A sheet of CdBr2 was studied in TPSS (remark: doubtful), where its hole effective mass mh* harmonically averaged over directions equals 1.624 mₑ.
Within PBE+D3, Cd4SnSiO8 (F-43m) (remark: doubtful) is found to have a hole effective mass mh* harmonically averaged over directions of 1.313 mₑ.
Measurements on unstrained ZnO (wurtzite, P63mc) find a hole mass of 0.59 m_e. zinc-blende ZnO (shear strain of +3.6% between the [001] and [110] directions) was studied in DFT (PBE), where its hole effective mass mh* harmonically averaged over directions equals 0.423 mₑ.
Ga₂PAs (Cmm2) (uniaxial strain ∥ [100]: -3%) was studied in DFT (PBEsol), where its hole effective mass mh* harmonically averaged over directions equals 0.148 mₑ, its elastic strain energy equals 8.170 meV/atom and its uniaxial stress (tension positive) equals -4.040 GPa.
Within DFT-LDA, ZnSiO3 (R32) (+3.6% uniaxial strain along [0001], other dimensions held) (remark: doubtful) is found to have a hole effective mass mh* harmonically averaged over directions of 2.003 mₑ.
Within PBE+D3, GaAl₂InO₆ (R3) (biaxially strained by +3% in the (0001) plane) (remark: doubtful) is found to have a hole effective mass mh* harmonically averaged over directions of 2.547 mₑ.
Within DFT (r2SCAN), AlInSb₂ (R3m) (uniaxial strain ∥ [0001]: -1%) is found to have a hole effective mass mh* harmonically averaged over directions of 0.107 mₑ.
Al₅P₃Sb₂ (R3m) was studied in WC, where its hole effective mass mh* harmonically averaged over directions equals 0.249 mₑ.
B-Ta₂O₅ (+2.4% (001) biaxial strain, out-of-plane dimension fixed) was studied in DFT (PBEsol), where its hole effective mass mh* harmonically averaged over directions equals 4.480 mₑ, its elastic strain energy equals 13.74 meV/atom and its half-trace of the in-plane stress tensor (compression negative) equals 7.810 GPa.
In₃Y₂BN₆ (Cm) (using the Sc₂In₃BN₆ cell parameters) was studied in DFT (PBE), where its hole effective mass mh* harmonically averaged over directions equals 1.292 mₑ.
Within rev-vdW-DF2, Hg2CrO4 (C2/c) (on the lattice of Hg2MoO4) is found to have a hole effective mass mh* harmonically averaged over directions of 0.620 mₑ.
Na2MgSiO4 (C2221) (on the lattice of Na2CdSiO4) was studied in DFT (PBEsol), where its hole effective mass mh* harmonically averaged over directions equals 3.156 mₑ.